Calculated properties

Q: What does TM give for Sc$_5$GeSeS$_4$ (C2/m) ((010) in-plane biaxial strain of +3.6%)?
A: The computed band-gap energy is 0.00 eV.

Q: What does r2SCAN+rVV10 give for Y$_2$Ag$_2$In$_3$ (C2/m)?
A: The computed band-gap energy is 0.00 eV.

Task: estimate the PBEsol result for ordered In$_{0.625}$Al$_{0.375}$P$_{0.5}$Sb$_{0.5}$ (R3m).
Answer: computed band-gap energy 0.00 eV

In the lab, unstrained YSi2 (phase not stated) shows a band gap of 0 eV (metallic, no gap).
Task: estimate the PBEsol result for ThSi2-type YSi$_2$ (I4$_1$/amd) ((110) in-plane biaxial strain of +1%).
Answer: computed band-gap energy 0.00 eV

When unstrained ZnS (zincblende, F-43m) is measured, the band gap is 3.66 eV (300 K, direct).
Task: estimate the PBEsol result for ZnS (P6$_3$mc) ((0001) in-plane biaxial strain of +2%).
Answer: computed band-gap energy 1.88 eV

As measured, unstrained TaB2 (P6/mmm) has a band gap of 0 eV (metallic, no gap).
Q: What does r2SCAN give for AlB2-type TaB2 (P6/mmm) (+2.4% shear strain between [0001] and [11-20])?
A: The computed band-gap energy is 0.00 eV.

Task: estimate the TPSS result for NaAgO$_2$ (Cmcm).
Answer: computed band-gap energy 0.70 eV

Task: estimate the r2SCAN0 result for cubic perovskite TlNiF$_3$.
Answer: computed band-gap energy 5.80 eV

Q: What does AK13 give for SrPbW$_2$Se$_8$ (I$\bar{4}$)?
A: The computed band-gap energy is 1.11 eV.

Q: What does HSEsol give for Mn8Ge (I4/mmm) (-1.6% biaxial strain in the (001) plane)?
A: The computed band-gap energy is 0.00 eV.

Task: estimate the rSCAN result for Nb5Mn (P4/mmm).
Answer: computed band-gap energy 0.00 eV

Q: What does HSE06 give for Be3HgZn3Se7 (R3m)?
A: The computed band-gap energy is 1.82 eV.

Q: What does r2SCAN give for MnFe$_3$Si$_4$ (R3) ((0001) plane strained biaxially by +1.6%, remaining dimensions unchanged)?
A: The computed band-gap energy is 0.00 eV.

Q: What does LAK give for SnSbO$_4$ (I$\bar{4}$m2)?
A: The computed band-gap energy is 0.00 eV.

Task: estimate the HSE06 result for CdMnSSe (Pmm2).
Answer: computed band-gap energy 1.63 eV

Q: What does HSEsol give for Mn$_3$MoO$_6$ (R$\bar{3}$)?
A: The computed band-gap energy is 1.17 eV.

Q: What does evGW0@r2SCAN give for HfGeO$_4$ (I4$_1$/a)?
A: The computed band-gap energy is 6.84 eV.

Task: estimate the WC result for CuCrTe$_2$ (R$\bar{3}$m).
Answer: computed band-gap energy 0.00 eV

Task: estimate the HSE06 result for Au5AgSb (P4/mmm) (-1.5% biaxial strain in the (100) plane).
Answer: computed band-gap energy 0.00 eV

Task: estimate the r2SCAN result for IrF4 (Fdd2) (at 2.5 GPa).
Answer: computed band-gap energy 0.27 eV

Q: What does LDA give for Ce$_2$Pt$_4$ZnAl$_3$ (P$\bar{4}$m2) (same cell size and shape as Ce$_2$Pt$_4$ZnSn$_3$)?
A: The computed band-gap energy is 0.00 eV.

Task: estimate the LDA result for C$_7$H$_8$N$_4$S (P2$_1$).
Answer: computed band-gap energy 2.54 eV

Task: estimate the HSE06 result for Cd$_3$Zn$_3$Se$_5$Te (P3m1) ((0001) in-plane biaxial strain of +1.6%).
Answer: computed band-gap energy 1.38 eV

Task: estimate the PBEsol result for Nb$_2$MoRu$_4$Ag (P4/mmm) ((001) plane strained biaxially by -3%, remaining dimensions unchanged).
Answer: computed band-gap energy 0.00 eV